First-principles data

Within r2SCAN+rVV10, ordered Sc0.5Al0.5N [P4/mmm] is found to have a mean atomic volume of 10.0 Å³/atom.